Sr2FeAlO6 (P4/mmm), Ge substituting for Al, 1 in 4 | MS0 (remark: doubtful) | average DOS within approximately ±0.4 eV of the Fermi level 0.220 states/eV per atom | spin polarization ratio near the Fermi energy -17.42 % | net spin magnetisation per cell 14.11 μ_B
NiAu2 (I4/mmm), (110) surface, 6.0 Å film | GGA-PBEsol | mean nearest-neighbour (NN) spacing 2.584 angstrom | film thickness t from the outermost nuclear positions 4.107 angstrom | minimum atomic pair distance r_min 2.537 angstrom
V2CSn MAX phase (11-20) surface (P63/mmc), 6.2 Å film | GGA-PBEsol | γ_surf 2.31 J/m²
tetragonal MgZrAg (P4/nmm) | GGA-PBEsol | volume per atom 19.9 Å³ per atom
tetragonal LaVO4 (I41/amd) | MACE-MPA-0 (machine-learned potential) | Voigt–Reuss–Hill shear modulus 33.88 GPa | E_Hill 91.94 GPa | elastic modulus C11 175.9 GPa | elastic modulus C12 36.82 GPa | elastic modulus C13 78.24 GPa | elastic modulus C33 264.1 GPa
L12 TiIr3 | MVS | average DOS within approximately ±0.4 eV of the Fermi level 0.596 states/eV per atom
trigonal ZrSn2S6 (P-31m), two-dimensional (2D) nanosheet, 3 layers | rVV10 | effective mass of electrons 0.43 mₑ
9R Li (R-3m), (0001) surface, 5.0 Å film | r²SCAN+D4 (remark: doubtful) | work function φ 3.46 eV; vs measured: Li (phase not stated): work function = 2.9 eV (polycrystal, not well substantiated, field emission)
Pt3Si (C2/m), Ag substituting for Pt (site 2 of 3), 1 in 24 | r²SCAN | energy of substitution 1.00 eV
monoclinic Ca2YAgSe4 (P2/m), neutral calcium vacancy defect (site 2 of 2), 32-atom cell, from the pure elements | MACE-MPA-0 (machine-learned potential) (remark: doubtful) | E_form 4.28 eV
orthorhombic K2CuP (Cmcm), neutral copper vacancy defect, 32-atom cell | DFT-LDA (remark: doubtful) | net spin magnetisation per cell 0.001 μ_B | largest local magnetic moment (spin contribution) 0.000 μ_B
monoclinic Rb2PbGe2Se4 (C2/m) | PET-OMat-S (machine-learned potential) | bulk modulus B 20 GPa
Sr2OPo (P4/nmm), neutral Sr vacancy (10-fold site), 32-atom cell | HSE (remark: doubtful) | calculated largest energy gap near the Fermi level 1.178 eV
Sn2HfF8, two-dimensional (2D) nanosheet | r²SCAN | conduction band minimum below the vacuum level 1.46 eV
tetragonal Sc3Ru2Ni (P4/mmm), neutral hydrogen interstitial, 24-atom cell | GGA-PBEsol | average DOS within approximately ±0.4 eV of the Fermi level 0.454 states/eV per atom
monoclinic Hf3ZrS8 (C2/m), arsenic on the sulfur site (site 4 of 4), 12.5% As | GGA-PBEsol | calculated occupied-unoccupied gap 0.000 eV